[r²SCAN] KNd2CuS4 (Cmcm), (011) surface: surface energy = 0.63 J/m2